With GGA-PBEsol, we obtain for BaCaMoWO8 (I-4) an energy of mixing ΔE_mix (reference states: BaCaW2O8 and BaCaMo2O8, both in space group I-4) of -1.118 meV atom⁻¹.